Relaxed structures from a DFT study of the reaction Al(CH3)2Cl* → Al(CH3)2* + Cl* on Al/Co-terminated CoAl(110) precovered with 6.6 Cl per nm²

They can include metastable forms and reference structures, such as a clean host or a free molecule. Learned potentials proposed many of the starting structures, and made any amorphous part.

A slab (Al32Cl6Co32), relaxed in rev-vdW-DF2 with the first 32 atoms held:
70
Lattice="9.8332 0 0 -3.2777 9.2708 0 0 0 25" pbc="T T F"
Al 0 0 6
Co 2.458 0 6
Al 4.917 0 6
Co 7.375 0 6
Co -0.819 2.318 6
Al 1.639 2.318 6
Co 4.097 2.318 6
Al 6.555 2.318 6
Al -1.639 4.635 6
Co 0.819 4.635 6
Al 3.278 4.635 6
Co 5.736 4.635 6
Co -2.458 6.953 6
Al 0 6.953 6
Co 2.458 6.953 6
Al 4.917 6.953 6
Co 0.819 1.159 8.007
Al 3.278 1.159 8.007
Co 5.736 1.159 8.007
Al 8.194 1.159 8.007
Al 0 3.477 8.007
Co 2.458 3.477 8.007
Al 4.917 3.477 8.007
Co 7.375 3.477 8.007
Co -0.819 5.794 8.007
Al 1.639 5.794 8.007
Co 4.097 5.794 8.007
Al 6.555 5.794 8.007
Al -1.639 8.112 8.007
Co 0.819 8.112 8.007
Al 3.278 8.112 8.007
Co 5.736 8.112 8.007
Al 4.921 0.003 10.01
Co 7.37 0.006 10.021
Al 9.829 0.008 10.034
Co -0.819 2.316 10.035
Al 1.637 2.319 9.998
Co 4.094 2.316 10.012
Al 6.556 2.32 10.005
Co 0.81 4.645 10.02
Al 3.267 4.633 10.05
Co 5.732 4.631 9.998
Al 8.184 4.635 10
Co 2.461 6.947 10.035
Al 0.002 6.963 9.979
Al 4.908 6.953 9.971
Co 7.365 6.968 10.009
Co -0.812 9.267 10.009
Co 5.668 1.259 11.929
Co 7.29 3.527 11.93
Co -0.786 5.826 11.867
Co 0.733 8.123 11.906
Co 5.643 8.06 11.907
Co 0.819 1.245 11.955
Co 2.344 3.442 11.987
Co 4.154 5.871 11.951
Al 3.311 1.123 12.093
Al 8.219 1.132 12.137
Al -0.077 3.53 12.108
Al 4.843 3.534 12.087
Al 6.594 5.794 12.075
Al -1.73 8.172 12.108
Al 3.193 8.179 12.1
Al 1.685 5.759 12.153
Cl 4.859 6.992 13.837
Cl 6.566 0.678 13.934
Cl 1.988 2.06 13.859
Cl -1.687 6.53 13.917
Cl 8.389 3.28 13.984
Cl 1.445 7.292 13.95
